aqueous cleavage of the Ti-N bond of Ti(OOH)(OH)2-NHTi(OH)3 (a cluster model of titanium nitride in peroxide) by H3PO4, 3 added explicit waters, c(etchant) = 1 mol/L, via initial addition of the new group to the metal
functional: r2SCAN-D4/SMD//B3LYP-D4
remark: this method missed its lab check; in ωB97M-V/SMD it lies below a neighboring minimum, so is no barrier from that side; includes the metal's uptake of water; the metal may hold too few waters; forms with a further bridge, which can be much lower, were left out
Gibbs energy of the second transition state relative to the separated reactants (H transfer, 25 °C): 6.0 kJ/mol